Simulation summary

- the gas-phase reaction AlCl2(OtBu) → AlCl2 + OtBu: a collision-limit estimate on r²SCAN-D4//PBE0-D3(BJ) (remark: not checked against measurements) upper bound on log10(k∞/s⁻¹) at 200 °C -30.3, upper bound on log10(k∞/s⁻¹) at 300 °C -21.5, upper bound on log10(k∞/s⁻¹) at 400 °C -15.4